Calculated properties

[DFT-HSE06] In4AlN3Sb2 [Imm2]: ΔEf = 0.0 eV atom⁻¹
[GAM] C₁₀H₈Br₂I₂Sb₂Pt [P1̄] (remark: doubtful: it includes the strain energy of another functional's geometry): ΔEf = 0.0 eV atom⁻¹
[rVV10] Br₂ClMn [Ama2]: ΔEf = -1.0 eV atom⁻¹
[rMS-RPBEl] Ba3Sr2CaO6 [C2] (remark: doubtful: it includes the strain energy of another functional's geometry): ΔEf = -2.5 eV atom⁻¹
[AM05] Au₄Ga₃Zr₂ [C2/m] (remark: doubtful: it includes the strain energy of another functional's geometry): ΔEf = -0.4 eV atom⁻¹
[DFT-r2SCAN] Co₄NiPd [Amm2]: ΔEf = 0.0 eV atom⁻¹
[DFT-r2SCAN] AsGePSnZn [P1]: ΔEf = -0.1 eV atom⁻¹
[r2SCAN+rVV10] Ti4CoHg3 [P4/mmm]: ΔEf = -0.2 eV atom⁻¹
[DFT-PBEsol] CrIrLu₂O₈ [Cmmm]: ΔEf = -2.1 eV atom⁻¹
[DFT (LDA)] Ag₂CaSn₂ [I4/mmm] (remark: doubtful: it includes the strain energy of another functional's geometry): ΔEf = -0.3 eV atom⁻¹
[SCAN+rVV10] Ag₂MgSe₄Te [Imma], Imma order with 46% unlike pairs (remark: doubtful: it includes the strain energy of another functional's geometry): ΔEf = -0.4 eV atom⁻¹
[rev-vdW-DF2] ordered ZrS₀.₂Se₀.₈Te [P3m1]: ΔEf = -1.2 eV atom⁻¹
[SevenNet-0+D3(BJ) (machine-learned potential)] ordered Cd₀.₃₇₅Zn₀.₆₂₅S₀.₇₅Te₀.₂₅ [P3m1]: ΔEf = -0.6 eV atom⁻¹
[r2SCAN+D3(BJ)] VSSe [Cm]: ΔEf = -1.0 eV atom⁻¹
[SCAN+rVV10] Al₅As₆In₂Sb [R3m] (remark: doubtful: it includes the strain energy of another functional's geometry): ΔEf = -0.4 eV atom⁻¹
[DFT-r2SCAN] Nb4Ta3Mo2 [P-3m1]: ΔEf = 0.0 eV atom⁻¹
[MS-PBEl] C₆CrNb₂Ta₃ [P3m1] (remark: doubtful: it includes the strain energy of another functional's geometry): ΔEf = -0.4 eV atom⁻¹
[DFT-r2SCAN] Cd₅HgS₂Te₄ [P3m1]: ΔEf = -0.5 eV atom⁻¹
[SevenNet-l3i5+D3(BJ) (machine-learned potential)] Cl₃Cs₂I₃Ti [Fmm2]: ΔEf = -1.7 eV atom⁻¹
[r2SCAN-L] AgAl₂Ni [Pmma] (remark: doubtful: it includes the strain energy of another functional's geometry): ΔEf = -0.3 eV atom⁻¹
[DFT-PBEsol] AgNi₂Pb [P4/mmm]: ΔEf = 0.2 eV atom⁻¹
[DFT-r2SCAN] V5RuGe2 [P-4m2]: ΔEf = -0.5 eV atom⁻¹
[r2SCAN+rVV10] Ga4Al4N5As3 [P3m1] (remark: doubtful: it includes the strain energy of another functional's geometry): ΔEf = -0.6 eV atom⁻¹
[vdW-DF-cx] CaCuFeGe2 [I-4m2] (remark: not the ground state; doubtful: it includes the strain energy of another functional's geometry): ΔEf = -0.4 eV atom⁻¹